Formula; Space group; Theory; Result
Li3VS4; P-43m; r2SCAN+rVV10; volume 25.3 Å^3/atom
alpha-ZrNCl; Pmmn, No. 59; r2SCAN, without spin-orbit coupling; CBM effective mass 0.56 m_0
InSCl; Pmmn, No. 59; HSE06+D3; calculated band gap 2.72 eV
tetragonal double perovskite Sr2ZnWO6; -; HSE06; magnetization M 0.00 μB per atom
MgC2O4; P21/c, No. 14; r2SCAN+rVV10; volume 9.8 Å^3/atom
Na3As-type Na3Sb; -; r2SCAN with independent particles and r2SCAN's gap; "ion-clamped dielectric constant within the independent-particle approximation (IPA) 7.58; spread in the absorption edge across light polarizations 0.23 eV"
ScFe4Si2; Pnnm, No. 58; r2SCAN; formation energy -0.39 eV/atom
Na2IBr; R-3m, No. 166; r2SCAN+rVV10; "density 3.60 g/cm^3; formation energy ΔEcp relative to the most competing phases 12 meV atom⁻¹; cohesive energy per atom 2.92 eV/atom"
Cs3Pt2Ge2Br; Cmcm; r2SCAN; formation energy -0.82 eV/atom
As2Te3O11; P-1, No. 2; r2SCAN+D4; "lowest zone-centre optical mode frequency 55 1/cm; highest Γ-point phonon frequency including LO–TO splitting 894 1/cm; smallest principal static dielectric constant 4.55"
NaRhS2; R-3m, No. 166; r2SCAN; magnetization M 0.00 μB per atom
RbHTe; R3m; DD-r2SCANH with spin-orbit coupling; energy by which the lowest direct gap exceeds the band gap with the DD-r2SCANH functional 0.00 eV
Ti2TcPt; Fm-3m; r2SCAN; "density 10.73 g/cm^3; formation energy ΔEcp relative to the most competing phases 49 meV atom⁻¹; cohesive energy per atom 6.14 eV/atom; total density of states (TDOS) at EF 0.82 per eV per atom"
Mo2ReAl2Si4; C222, No. 21; PBEsol; formation energy -0.52 eV/atom
TbPdCuP2; I-4m2; a learned potential, at 300 K with vibrations, on a structure that the potential relaxed and DFT didn't; MLIP atomic volume at 300 K with phonon contributions 15.89 Å^3/atom
Li2PtH4; I4/mmm, No. 139; r2SCAN; formation energy -0.48 eV/atom